First-principles data

Task: estimate the r2SCAN+rVV10 result for the band of the bend of CH bonded to two C and Ru (mixed with the C-C stretch of CH2 bonded to two C; the 7th highest in wavenumber of 7 such; 3 modes per cell) at the reacting site after the step Ru(chd)(CO)3 → Ru(chd)(CO)2* + CO (chd = 1,3-cyclohexadiene) on β-Si₃N₄(0001) with surface densities of 6.0 nm⁻² for NH₂ and 6.0 nm⁻² for NH (in-plane cell area of 1.5 nm²) (remark: such values missed their lab check in r2SCAN+rVV10; the product may have lower forms).
Answer: intensity-weighted mean harmonic frequency 855 cm⁻¹ and harmonic wavenumber with deuterium substituted for hydrogen 691 cm⁻¹

Q: What does CCSD(T)//ωB97X-D3(BJ) give for the gas-phase dissociative electron attachment e⁻ + MoCpCl(CO) → MoCpCl⁻ + CO (remark: not checked against measurements; some of this molecule's thresholds have a large triples correction)?
A: The thermodynamic energy threshold E_thr at 0 K is 0.32 eV.

Task: estimate the DFT-r2SCAN result for a Zn atom (bonded to 3 O; to 4 O without the defect; 1.84 Å from the defect) at an O vacancy (charge 0; the missing O was bonded to 1 In and 2 Zn; nearest metals Zn at 1.8 Å, In at 1.8 Å, Zn at 1.8 Å, In at 3.4 Å and In at 3.4 Å) in amorphous InGaZnO_x (In/Ga/Zn molar ratio 1/3/2) (remark: not checked against measurements; a learned potential made the glass; with the core hole its sign may differ).
Answer: initial-state ΔBE(Zn 1s) vs. the Zn mean in the defect-free film 0.55 eV and Zn 1s binding energy shift in the initial-state approximation, relative to the same atom without the defect 0.94 eV

Q: What does HSE06-D3(BJ) on r2SCAN+rVV10 geometries give for a single S atom on a freestanding h-BN monolayer with one B vacancy (in its as-landed position)?
A: The net spin moment is 1 Bohr magnetons and the computed occupied–unoccupied gap at the Brillouin-zone centre (71-atom periodic sheet) is 2.39 eV.

Task: estimate the binary-encounter-Bethe (BEB) theory on G0W0 levels//ωB97X-D3(BJ) result for gaseous Zn(OH)(hfac) (name: (hexafluoroacetylacetonato)(hydroxo)zinc) (remark: not checked against measurements).
Answer: total electron ionization cross section at 12 eV 0.220 Å², total electron ionization cross section at 15 eV 1.10 Å², total electron ionization cross section at 20 eV 3.89 Å², total electron ionization cross section at 30 eV 10.2 Å², total electron ionization cross section at 50 eV 17.4 Å² and total electron ionization cross section at 70 eV 20.4 Å²

Q: What does LAK on r2SCAN geometries give for an O atom (neighbours Ga at 1.84 Å (which has 4 O), In at 2.23 Å (4 O), Zn at 2.35 Å (5 O), In at 2.40 Å (6 O); 5.22 Å from the defect) at an O vacancy holding one H (charge 0; as H on metal; the missing O was bonded to 3 In; nearest metals In at 2.0 Å, In at 2.2 Å, In at 2.3 Å, Zn at 3.1 Å and In at 3.1 Å) in am-InGaZnO₄ (remark: a learned potential made the glass; the structure isn't a minimum in HSE06; it may ionize in a larger cell; this form is never the stable one in HSE06)?
A: The atomic s spin population ρ_s in the PAW sphere is 0.004 electrons and the n_p↑ − n_p↓ within the atomic PAW sphere is 0.041 electrons.

Q: What does HSE06 ΔSCF on r2SCAN+rVV10 geometries give for a Si atom (bonded to N and 3 C) of intact adsorbed SiMe3(NMe2) on bare hexagonal La2O3(0001) (coverage 0.83 per nm²) (remark: not checked against measurements; a little less sure, as it converged slowly)?
A: The Si 2p3/2 core-level shift (CLS) referenced to Si with one N and 3 C neighbors in the free SiMe3(NMe2) molecule is -0.26 eV.

Q: What does DFT-r2SCAN give for a nitrogen atom occupying an oxygen lattice site complexed with a zinc atom occupying a tin lattice site in tetragonal rutile tin dioxide (ground-state structure at each charge state q) (remark: the supercell may bias an open shell's anisotropy; not checked against measurements)?
A: The strain derivative of the formation energy in charge state 0 under tensile biaxial strain in the (001) plane is 27 meV/%, the strain sensitivity of the defect formation energy under [100] uniaxial tensile stress, signed minimum over orientations (q = 0) is -32 meV/% and the highest slope of formation energy vs. tensile strain among defect orientations, uniaxial stress along [100], charge 0 is 43 meV/%.

Task: estimate the r2SCAN+rVV10 result for the reaction La(OH)2* + F* → La vacancy + LaF(OH)2(g) at a top La atom (originally bonded to 9 F) on LaF₃ (0001) surface (surface area of 1.33 nm² per cell) (remark: not checked against measurements).
Answer: E_des(etch product) 6.52 eV

Task: estimate the r2SCAN+rVV10//rev-vdW-DF2 result for CCO(ads) → C2(ads) + O(ads) on Rh(111) at a CHC precoverage of 3.0 nm⁻² (in-plane cell area 1.01 nm²) (remark: the same calculation in rev-vdW-DF2 missed its lab check on clean surfaces' barriers; the slab's lower magnetic state isn't used).
Answer: barrier height from the adsorbed reactant to the transition state 2.78 eV, reverse E_a relative to isolated adsorbed products 1.69 eV and coverage-induced shift of the transition-state energy from its clean-surface value, both relative to the gas phase 0.28 eV

Q: What does DFT-r2SCAN give for a Ga atom (bonded to 4 O; 3.95 Å from the defect) at interstitial H (charge -1; as H on metal; nearest metals Ga at 1.7 Å, Ga at 1.8 Å, Zn at 2.7 Å, Zn at 3.0 Å and Ga at 3.1 Å) in amorphous Ga-Zn-O with Ga:Zn = 2:1 (remark: not checked against measurements; a learned potential made the glass; usually not the lowest form at this charge; without the cell's charged background, about 0.2 eV higher per unit of positive charge; with the core hole its sign may differ)?
A: The initial-state ΔBE(Ga 1s) vs. the Ga mean in the defect-free film is 0.15 eV and the Ga 1s binding energy shift in the initial-state approximation, relative to the same atom without the defect is -0.01 eV.

Task: estimate the RPBE//rev-vdW-DF2 result for the reaction CH3OH* → CH2OH* + H* on Mo(321) precovered with 6.3 Br per nm² (1.11 nm² cell) (remark: the layer rearranges into a higher form than its reference, and a lower one may exist; any barrier to entering the layer is left out).
Answer: saddle-point energy with respect to the gaseous reactant 1.19 eV

Task: estimate the LAK on r2SCAN geometries result for an O atom (bonded to 1 In, 1 Ga and 1 Zn; 2.27 Å from the defect) at an O vacancy with one H 2.2 Å away (charge -1; as H on metal; the missing O was bonded to 1 In and 2 Ga; the metals nearest to the vacant site are Ga at 1.0 Å, Ga at 1.8 Å, In at 2.7 Å, In at 3.0 Å and Zn at 3.4 Å) in amorphous In-Ga-Zn oxide (In:Ga:Zn = 2:1:1) (remark: such values missed their lab check; a learned potential made the glass; metals trap two of the electrons, and in HSE06 such forms are almost never as stable as charge +1).
Answer: ¹⁷O C_Q 1.80 MHz

Q: What does RPBE give for an individual B atom on the (110) surface of Cu (remark: not checked against measurements; the adatom is metastable, as it's lower once it enters or rearranges the surface)?
A: The E_ad, free-atom reference (negative for exothermic adsorption) is -4.717 eV.

Q: What does DD-RSH-CAM give for Ag on Ti's site in rhombohedral BaTiO3 [R3m] (remark: less sure for a partly filled d or f shell)?
A: The trap level E_t − E_v (2-/-) is 1.57 eV, the trap depth E_c − E_t (2-/-) is 3.62 eV, the trap level E_t − E_v (3-/2-) is 2.30 eV and the trap depth E_c − E_t (3-/2-) is 2.90 eV.

Task: estimate the r2SCAN+rVV10 result for the band of the twist of GeH2 bonded to Ge and Si (one mode per cell) at the reacting site after the step Ge2H6(g) → Ge2H5* + H* (at two bonded surface atoms (bare Si and bare Si)) on otherwise H-covered Si(110) (1.3 nm² cell) (remark: the product may have lower forms).
Answer: participation of the named motion in the band 62 %